Compound & Symmetry & Functional & Result \\
\hline
AsO$_{4}$Pd & C2/c & DFT-r2SCAN & Pd 4d orbital occupancy per atom 8.1; centre of gravity of the occupied Pd 4d states with respect to the top of the valence band -2.46 eV; As 4s orbital occupancy per atom 0.6; centre of gravity of the occupied As 4s states with respect to the top of the valence band -9.15 eV; As 4p orbital occupancy per atom 1.2; centre of gravity of the occupied As 4p states with respect to the top of the valence band -5.28 eV \\
Ce$_{2}$LaNa$_{3}$Se$_{6}$ & C2/m & r2SCAN+rVV10 & calculated energy gap 0.99 eV \\
InMn$_{2}$O$_{6}$Sc & R3 & r2SCAN+U & effective DOS N$_{v}$ (T = 300 K) 7.7e+19 cm⁻³; energy separation to the next valence band of the same spin 0.19 eV; energy offset to the valence-band maximum of the other spin channel 2.04 eV \\
YIn2GeTe4 & P2/m & r2SCAN+rVV10 & colour parameter L* 76; a* 5; b* -2; C*$_{ab}$ 5 \\
AgCoO$_{4}$Rb$_{2}$ & Amm2 & r2SCAN+U shifted to the HSE06 gap & photon energy at which the direct absorption coefficient reaches 1 μm⁻¹ 2.85 eV; calculated optical absorption onset relative to E$_{g}$ 0.07 eV; photon energy at which the direct absorption coefficient reaches 10 μm⁻¹ 3.71 eV; direct contribution to the absorption coefficient at 589 nm 0.00 per μm; η$_{max}$ of an ideal 0.5 μm thick solar cell (direct transitions only) 6.0 % \\
Au$_{2}$InMgSr & I$\bar{4}$m2 & DFT-r2SCAN & Sr 4d contribution to N(E$_{F}$) in states per eV per Sr atom 0.73; Au 5d contribution to N(E$_{F}$) in states per eV per Au atom 0.080; In 5s contribution to N(E$_{F}$) in states per eV per In atom 0.078; In 5p contribution to N(E$_{F}$) in states per eV per In atom 0.74 \\
AuCuS$_{2}$Se$_{2}$ & P2$_{1}$/m & DFT-r2SCAN & C$_{11}$ 35.9 GPa; C$_{12}$ 29.4 GPa; C$_{13}$ 31.2 GPa; C$_{22}$ 100 GPa; C$_{23}$ 24.4 GPa; C$_{33}$ 152 GPa \\
AgPt$_{12}$Rh$_{5}$ & C2/m & DFT-r2SCAN & V/N 15.0 Å³/atom \\
Fe$_{2}$O$_{8}$PaPb & I$\bar{4}$m2 & r2SCAN+U & heat of formation -1.95 eV per atom \\
Sc2Pd2Ge & C2/c & DFT-r2SCAN & real part of the dielectric constant at a wavelength of 633 nm -2.7; imaginary part of the dielectric constant at a wavelength of 633 nm 18 \\
C$_{15}$H$_{10}$BBrF$_{2}$N$_{2}$ & P$\bar{1}$ & r2SCAN+rVV10 & heat of formation -0.26 eV per atom \\
AlPtSrZn & R3m & DFT-r2SCAN & Sr 4d contribution to N(E$_{F}$) in states per eV per Sr atom 0.38; Pt 5d contribution to N(E$_{F}$) in states per eV per Pt atom 0.15; Zn 3d contribution to N(E$_{F}$) in states per eV per Zn atom 0.008; Al 3p contribution to N(E$_{F}$) in states per eV per Al atom 0.45 \\